We ran HSE06 ΔSCF on r²SCAN geometries on a defect pair of Zr-site Hf and interstitial O in monoclinic zirconia (charge +2, atom: Zr with 8 O at 2.05 to 2.29 Å, 2.3 Å from the defect) (remark: such values missed their lab check, which had only other elements) and found that its Zr 3d core-electron binding energy shift (ΔCEBE) relative to the pristine lattice is 0.71 eV. We ran r²SCAN ΔSCF on a defect pair of La-site Hf and La-site Zr in hexagonal lanthanum oxide (charge 0, on the O site with 4 La at 2.37 to 2.45 Å, atom: Zr with 5 O at 2.08 to 2.18 Å, part of the defect) (remark: such values missed their lab check, which had only other elements) and found that its Zr 3d core-level shift with respect to Zr_La in the +1 charge state is -1.64 eV, its initial-state Zr 3d binding-energy shift with respect to the Zr_La defect with charge +1 is -0.91 eV and its final-state screening term in ΔE_B(Zr 3d) relative to Zr_La(q = +1) is -0.73 eV.